According to PBEsol, CdGeZn2O4 (P2/m) has a median of the energy distribution of optical transitions of 4.762 eV and a directional harmonic mean hole mass ⟨1/mh*⟩⁻¹ of 0.646 mₑ.
At the r2SCAN level, BaSrLaNbO6 (Cm) shows a median of the energy distribution of optical transitions of 8.223 eV.
According to PBEsol, double perovskite Sr2AlTaO6 (Fm-3m) (-2% uniaxial strain along [110]) has a median of the energy distribution of optical transitions of 9.022 eV, a strain-induced change in total energy of 4.524 meV per atom and a uniaxial stress (tension positive) of -6.021 GPa.
At the r2SCAN level, MgTe (P42/mnm) (-0.5% uniaxial strain along [100]) shows a median of the energy distribution of optical transitions of 5.651 eV, a strain-induced change in total energy of -0.037 meV per atom and a uniaxial stress (tension positive) of -0.009 GPa.
At the r2SCAN level, BiNbO4 (Cmcm) (on the lattice of BiVO4) shows a median of the energy distribution of optical transitions of 7.430 eV.
At the r2SCAN level, HgZn5S5Se (P3m1) (-0.8% uniaxial strain along [0001]) shows a median of the energy distribution of optical transitions of 6.333 eV, a strain-induced change in total energy of 0.532 meV per atom and a uniaxial stress (tension positive) of -0.942 GPa.
At the r2SCAN level, TiSe2 (Pbcn) (on the lattice of PbSe2) shows a median of the energy distribution of optical transitions of 2.142 eV.
At the HSE06 level, cubic antiperovskite Ca3GeO (Pm-3m) (remark: doubtful) shows a median of the energy distribution of optical transitions of 3.565 eV.
According to PBEsol, ScAl3N4 (Amm2) (C2 order) has a median of the energy distribution of optical transitions of 6.907 eV and an energy relative to the Amm2 ordering of 0.001 meV per atom.
According to mBEEF, wurtzite-derived beta-CuGaO2 (-0.8% uniaxial strain along [001]) has a median of the energy distribution of optical transitions of 4.873 eV.
According to r2SCAN, MgO (R3m) has a median of the energy distribution of optical transitions of 10.39 eV.
At the HSE06+BSE level, BiF3 (P63/mmc) (at 5 GPa) shows a median of the energy distribution of optical transitions of 7.269 eV.
According to TASK, Rb2SnH5F (I4mm) (+2.25% uniaxial strain along [100]) has a median of the energy distribution of optical transitions of 9.916 eV.
According to PBEsol, Cu2SO3 (P21/c) (-0.8% biaxial strain in the (010) plane) has a median of the energy distribution of optical transitions of 5.308 eV, a strain-induced change in total energy of 0.718 meV per atom and a ⟨σ∥⟩ (tension positive) of -0.956 GPa.
At the HSE06+BSE level, Ta2O5 (C2/m) (at 12 GPa) shows a median of the energy distribution of optical transitions of 7.224 eV.
According to PBEsol, SbGaO2Se (P4mm) (+1.5% biaxial strain in the (001) plane, other dimensions held) has a median of the energy distribution of optical transitions of 4.135 eV, a strain-induced change in total energy of 6.073 meV per atom and a ⟨σ∥⟩ (tension positive) of 4.009 GPa.